Simulation summary

Calculations on the (100) surface of MgPd8 [I4/mmm] (8.2 Å film) with SCAN+rVV10 yield a work function of 4.7 eV.
Calculations on the (10-10) surface of AgGa3Al [P63mc] (10.2 Å film) with HSE06 yield a work function of 4.1 eV.
Calculations on the (100) surface of Ni2CuAl [I4/mmm] (7.4 Å film) with mBEEF yield a work function of 4.7 eV.
Calculations on the (110) facet of tetragonal Y₃Ru₂Au [P4/mmm, tetragonal] (9.6 Å film) with LDA yield a work function of 3.3 eV.
With PBEsol, we obtain for the (010) facet of orthorhombic Ti₅VRh₆ [Immm, orthorhombic] (10.3 Å film) a work function of 4.4 eV.
Calculations on the (101) facet of tetragonal Ti₃FeIr₂ [P4/mmm, tetragonal] (11.2 Å film) with PBEsol yield a work function of 3.8 eV.
With r2SCAN, we obtain for a thin (112̄0)-oriented layer of Mn₂FeCo (about 7 Å thick, with Ti for the outermost Mn) (remark: doubtful) a work function of 3.6 eV.
With HSE12, we obtain for the (101̄0) facet of hexagonal Ca₃Pd₂Ga₃Ge [P6̄2m, hexagonal] (12.6 Å film) a work function of 2.7 eV.
With HSE06, we obtain for the (001) facet of orthorhombic BaY₃Ru [Pmma, orthorhombic] (6.6 Å film) a work function of 2.6 eV.
Calculations on the (010) facet of orthorhombic V₄Pd [Fmmm, orthorhombic] (8.5 Å film) with PBEsol yield a work function of 4.9 eV.
With PBEsol, we obtain for the (110) facet of tetragonal Y₃Au₂Ga [P4/mmm, tetragonal] (10.0 Å film) a work function of 3.5 eV.
Calculations on the (100) facet of tetragonal AgCuZn₂ [I4̄m2, tetragonal] (5.6 Å film) with SCAN+rVV10 yield a work function of 4.5 eV.
With LDA, we obtain for the (0001) facet of trigonal Ru₂Rh [P3̄m1, trigonal] (12.8 Å film) a work function of 5.2 eV.
With PBEsol, we obtain for the (11-20) surface of FeCo5Pd2 [P3m1] (3.8 Å film) a work function of 4.6 eV.
With PBEsol, we obtain for the (100) facet of tetragonal FeCoPt₂ [I4/mmm, tetragonal] (9.4 Å film) a work function of 5.1 eV.
Calculations on the (010) facet of monoclinic TaNbMoP₃ [Cm, monoclinic] (8.2 Å film) with PBEsol yield a work function of 4.3 eV.
With r2SCAN, we obtain for the (112̄0) facet of rhombohedral MgB [R3̄m, rhombohedral] (6.2 Å film) a work function of 4.1 eV.
Calculations on the (110) facet of tetragonal MoRuAl [I4mm, tetragonal] (10.4 Å film) with HSE12s yield a work function of 4.7 eV.
With optB88-vdW, we obtain for the (112̄0) facet of hexagonal ordered W₀.₅Mo₀.₅Ge [P6̄m2, hexagonal] (9.5 Å film) a work function of 4.4 eV.
Calculations on the (100) facet of tetragonal ErCu₂Si₂ [I4/mmm, tetragonal] (5.9 Å film) with PBEsol yield a work function of 4.2 eV.
Calculations on a (101) film of Fe3Pt2Pd (about 10 Å thick ({301} on the underlying tetragonal axes), with Co for the outermost Pt) with PBEsol yield a work function of 4.5 eV.
Calculations on the (0001) facet of rhombohedral VMo₆ [R3̄m, rhombohedral] (18.8 Å film) with HISS yield a work function of 4.0 eV.
Calculations on the (100) facet of tetragonal LaHf₂Ir₂ [I4/mmm, tetragonal] (8.9 Å film) with PBEsol yield a work function of 3.7 eV.
With PBEsol, we obtain for the (010) facet of orthorhombic Au₂Cu [Pnma, orthorhombic] (6.0 Å film) a work function of 5.1 eV.
With r2SCAN, we obtain for the (100) facet of orthorhombic La₅CoAu₂ [Pbam, orthorhombic] (9.0 Å film) a work function of 2.6 eV.
With AM05, we obtain for the (101) facet of tetragonal Y₃Ge₂ [P4/mbm, tetragonal] (5.5 Å film) a work function of 2.6 eV.
With AM05, we obtain for the (110) surface of Sc2RuIn [P4/mmm] (6.9 Å film) a work function of 3.6 eV.
Calculations on the (110) facet of tetragonal HfAuIn [I4/mmm, tetragonal] (9.5 Å film) with r2SCAN yield a work function of 4.4 eV.
Calculations on the (100) surface of Nb2TiMoC4 [I-4m2] (11.0 Å film) with SOGGA yield a work function of 3.8 eV.
With r2SCAN, we obtain for the (100) facet of tetragonal LaTi₂Ga₄ [I4/mmm, tetragonal] (6.8 Å film) a work function of 4.3 eV.
Calculations on the (112̄0) facet of trigonal WTiSi₂C₄ [P3m1, trigonal] (7.9 Å film) with HSE06 yield a work function of 4.1 eV.
With PBEsol, we obtain for the (010) facet of monoclinic La₂CuSi₂ [C2/m, monoclinic] (6.3 Å film) a work function of 3.4 eV.